Calculated properties

We ran HSE on Pb3Sn3S4TeSe [Cm] (remark: doubtful: it includes the strain energy of another functional's geometry) and found that its enthalpy of mixing ΔH_mix from the P3m1 end members Pb3Sn3S4Se2 and Pb3Sn3S4Te2 is 3.754 meV atom⁻¹.